[PET-OMat-S (machine-learned potential)] Hf3Rh2PdAl3 in P-62m, No. 189: lowest optical phonon at the zone centre (negative if imaginary) = 86.79 cm⁻¹
[MACE-MPA-0 (machine-learned potential)] Mg6AuZn in I4/mmm, No. 139: lowest optical phonon at the zone centre (negative if imaginary) = 48.06 cm⁻¹
[MEAM (force field)] TiNi4Al5 in P4/mmm, No. 123 (remark: doubtful: it relaxed to a cell whose proportions differ from the given one's by over 8%): lowest optical phonon at the zone centre (negative if imaginary) = 100.2 cm⁻¹
[DFT (PBEsol)] WPt2Ge3 in Pmc21, No. 26: lowest optical phonon at the zone centre (negative if imaginary) = 67.24 cm⁻¹
[SevenNet-0 (machine-learned potential)] Sc3SeS2 in Immm: lowest optical phonon at the zone centre (negative if imaginary) = 91.86 cm⁻¹
[PET-MAD-S 1.6 (machine-learned potential)] TaCu in P4/nmm, No. 129: lowest optical phonon at the zone centre (negative if imaginary) = 86.22 cm⁻¹
[PET-OMAD-S (machine-learned potential)] Al5As2Sb3 in R3m, No. 160: lowest optical phonon at the zone centre (negative if imaginary) = 37.71 cm⁻¹
[MACE-MPA-0 (machine-learned potential)] Co2NiAg in P4mm, No. 99: lowest optical phonon at the zone centre (negative if imaginary) = 88.57 cm⁻¹
[PET-OMAD-S (machine-learned potential)] WRh2 in Pnma: lowest optical phonon at the zone centre (negative if imaginary) = 99.79 cm⁻¹
[EAM (force field)] Fe4Co3 in I4/mmm: lowest optical phonon at the zone centre (negative if imaginary) = 126.3 cm⁻¹
[DFT (PBEsol)] Ti2NbSn in Ama2: lowest optical phonon at the zone centre (negative if imaginary) = 85.73 cm⁻¹
[PET-OMat-S (machine-learned potential)] SrGeV2O8 in C2/m: lowest optical phonon at the zone centre (negative if imaginary) = 46.94 cm⁻¹